We ran r²SCAN+rVV10 on trinickel silicide in Pm-3m and found that its density is 8.22 g/cm³, its energy above competing phases is -24 meV/atom, its cohesive energy is 5.34 eV/atom and its states at Fermi level is 0.51 per eV per atom. When it is measured, the density is 7.91 g/cm³ (X-ray).
When ZrSr4N4 in P-1 is calculated with r²SCAN, the density is 4.65 g/cm³, the energy above competing phases is -50 meV/atom and the cohesive energy is 4.69 eV/atom.
We ran r²SCAN on ScPdGe in P-62m and found that its density is 7.25 g/cm³, its energy above competing phases is -59 meV/atom, its cohesive energy is 4.98 eV/atom and its states at Fermi level is 0.59 per eV per atom.
When ordered inverse spinel zinc orthostannate in P4122 is calculated with r²SCAN+rVV10, the density is 6.48 g/cm³, the energy above competing phases is 3 meV/atom and the cohesive energy is 4.39 eV/atom. When Zn2SnO4 (spinel, Fd-3m) is measured, the density is 6.393 g/cm³ (X-ray density).
When Ag7Pt4 in Cm is calculated with r²SCAN, the density is 14.14 g/cm³, the energy above competing phases is 36 meV/atom, the cohesive energy is 3.92 eV/atom and the states at Fermi level is 0.38 per eV per atom.
We ran r²SCAN on InCo2Nd2 in Cmmm and found that its density is 7.59 g/cm³, its energy above competing phases is 39 meV/atom and its states at Fermi level is 0.49 per eV per atom.
We ran r²SCAN+rVV10 on MgCdTeSe in R3m and found that its density is 4.69 g/cm³, its energy above competing phases is 72 meV/atom and its cohesive energy is 3.01 eV/atom.
When Mg2Sn2As3P in C2 is calculated with r²SCAN+rVV10, the density is 4.21 g/cm³, the energy above competing phases is 2 meV/atom and the cohesive energy is 3.31 eV/atom.
When PtZn2O4 in Imma is calculated with r²SCAN, the density is 8.28 g/cm³, the energy above competing phases is 13 meV/atom and the cohesive energy is 4.07 eV/atom.
When C1b CoMnSb is calculated with r²SCAN, the density is 7.83 g/cm³, the energy above competing phases is 50 meV/atom, the cohesive energy is 3.62 eV/atom and the states at Fermi level is 0.68 per eV per atom.
We ran r²SCAN on GaZn2O2N in Cmc21 and found that its density is 5.83 g/cm³, its energy above competing phases is 18 meV/atom and its cohesive energy is 4.01 eV/atom.
When Al2Mg2S5 in P-3m1 is calculated with r²SCAN+rVV10, the density is 2.44 g/cm³, the energy above competing phases is 29 meV/atom and the cohesive energy is 4.39 eV/atom.